* rhombohedral TaNbFe4Al2 intermetallic (R-3m, No. 166), (11-20) facet, 4.2 Å thick film: MACE-MPA-0 (machine-learned potential) surface energy σ 2.3 J m⁻²
* GePb3C3Sn (Pmm2): r²SCAN near-Fermi-level density of states (DOS, window half-width ≈ 0.4 eV) 0.154 states/eV per atom
* AlB2-type ZrB2 (P6/mmm), neutral B vacancy, 24-atom cell, B-rich: GGA-PBE defect formation energy 3.8 eV
* trigonal SnTiS4 (tin titanium sulfide) (P-3m1, No. 164), vanadium on the Ti site, substituted fraction x = 1/4: HSEsol (remark: doubtful) computed largest spacing between adjacent energy levels near the Fermi level 0.535 eV, net spin magnetic moment per cell 1.017 μ_B
* HfSnS4, sheet: HSE electron affinity (EA) 6.0 eV
* bct C (I4/mmm), B substituting for C, 1 in 32: LDA lattice parameter a 4.330 Å, c-axis lattice parameter 2.496 Å, average distance from the dopant site to its 4 nearest neighbors 1.585 Å, volume change per atom 0.852 %
* chalcopyrite ZnSnAs2 (I-42d): optB86b-vdW (remark: doubtful: it includes the strain energy of another functional's geometry) ΔHf -0.1 eV atom⁻¹ [lab value: formation enthalpy = -58.6 kJ/mol]
* MgAgSb (I-4m2), neutral H interstitial, under +1.2% of biaxial strain in the (001) plane, 24-atom cell, from the pure elements: GGA-PBEsol defect formation energy 1.2 eV
* cubic Au (gold) (Fm-3m, No. 225), (111) facet, 7.0 Å thick film: rSCAN (remark: doubtful: it includes the strain energy of another functional's geometry) surface energy σ 0.8 J m⁻² [lab value: Au (fcc, Fm-3m): mean surface energy = 1.4 J/m²]
* γ-HMnO2, neutral v_O center (4-fold site), supercell size: 32 atoms, reference: pure elements: r²SCAN+rVV10 (remark: doubtful: it includes the strain energy of another functional's geometry) defect formation energy 4.0 eV
* monoclinic Mg2Mn3O8 (magnesium manganese oxide) (C2/m, No. 12): r²SCAN calculated density 4.338 g/cc, mean nearest-neighbor separation 1.901 Å, lattice parameter a 10.11 Å, cell parameter along the b axis 5.678 Å, c-axis lattice parameter 4.809 Å, cell angle beta (conventional cell) 108.9 °
* monoclinic GaAlSb2 (gallium aluminum antimonide) (Cm, No. 8), neutral Al_Ga center, biaxial ε∥ = -1.5% on (11-20), 32 atoms/cell: HSE06@PBE computed largest spacing between adjacent energy levels near the Fermi level 0.703 eV, computed electronic gap between occupied and empty levels 0.703 eV
* rhombohedral ZnNi3O4 (zinc nickel oxide) (R-3m, No. 166), neutral v_O center (next to 4 Ni and 2 Zn), 32-atom supercell: GGA-PBEsol net spin magnetic moment per cell 0.000 μ_B, largest local magnetic moment (spin contribution) 1.307 μ_B
* tetragonal In5P4As (100) surface (I-4m2, No. 119), 6.4 Å thick film: MACE-MPA-0 (machine-learned potential) surface energy σ 0.5 J m⁻²
* monoclinic GeSi9C4 (Cm, No. 8), P_Si center (site 4 of 9), substituted fraction x = 1/18: r²SCAN lattice parameter a 14.92 Å, cell parameter along the b axis 3.411 Å, c-axis lattice parameter 8.422 Å, avg. dopant–NN distance 1.863 Å, volume change per atom -0.703 %
* WTe2 (tungsten(IV) telluride), neutral v_W center in a sheet, 36-atom supercell: GGA-PBEsol E_vac − EF 4.3 eV